At the DFT-r2SCAN level, calcium acetylide-II shows a theoretical band gap of 2.31 eV.

According to PBEsol on HSE06 bands + SOC, tetragonal ReAlSn in I4mm has a hole mobility at 300 K (mean over directions) of 130.6 cm²/(V s), a hole mobility at 300 K (in the basal plane) of 192.3 cm²/(V s), a hole mobility at 300 K (along c) of 7.264 cm²/(V s), an electron mobility at 300 K (mean over directions) of 231.4 cm²/(V s), an electron mobility at 300 K (in the basal plane) of 183.5 cm²/(V s) and an electron mobility at 300 K (along c) of 327.1 cm²/(V s).

According to r2SCAN+rVV10, cubic niobium-germanium in Pm3̄m has a formation energy of -0.26 eV/atom.

According to PBEsol+SOC, tetragonal Ti₂AuAg₃ in P4mm (lattice fixed to that of Sc₂AuAg₃) has a net magnetic moment of 0.16 μB/atom.